Simulation summary

HISS run on interstitial H near the interface of Al2O3 on As-terminated In0.5Ga0.5As(001), 0.3 Å into the amorphous Al2O3 from interface 2, the lower As-terminated (001) face of In0.5Ga0.5As against Al2O3, bonded to 1 O at charge +1, bonded to 2 Al at charge -1 (remark: one site in one model; shallow levels aren't counted; includes a wider rearrangement of the stack; its depth differs with its charge) finished: stable charge with the Fermi level at the VBM of In0.5Ga0.5As = 1 e, stable charge with the Fermi level at the CBM of In0.5Ga0.5As = -1 e